Q: What does LDA give for ordered Sc2P0.5As0.5Bi (space group P2/m, #10) (at 1.5 GPa)?
A: The electronic density of states near the Fermi level (within about 0.2 eV) is 0.293 states/eV per atom.

Task: estimate the PBEsol result for ordered In0.25Al0.75Sb (space group R3m, #160) (on the lattice of GaAl3Sb4) (remark: without LO-TO splitting).
Answer: highest optical phonon frequency at Γ 337 1/cm

Q: What does r2SCAN+rVV10 give for Mo2CrS2Se4 (space group P3m1, #156) (remark: not the ground state; doubtful; without LO-TO splitting)?
A: The highest optical phonon frequency at Γ is 466 1/cm.

Task: estimate the rVV10 result for ordered In0.5Ga0.5Br3 (space group C2, #5).
Answer: harmonic mean of the directional hole effective masses 1.485 m_e, shear modulus (VRH average) 8.79 GPa, E_VRH 22.67 GPa and Poisson's ratio (Hill) 0.290

Task: estimate the SCAN result for CaPtSiGe2 (space group I4mm, #107).
Answer: electronic density of states near the Fermi level (within about 0.2 eV) 0.298 states/eV per atom

Q: What does optB88-vdW give for Cs2LiInF6 (space group P-3m1, #164) (remark: doubtful)?
A: The harmonic mean of the directional hole effective masses is 3.474 m_e.

Q: What does vdW-DF2 give for SrAg2Se2 (space group P-3m1) (remark: without LO-TO splitting)?
A: The highest optical phonon frequency at Γ is 143 1/cm.

Task: estimate the r2SCAN result for Ba2Rh2Zn (space group R-3m).
Answer: atomic volume 33.1 Å3/atom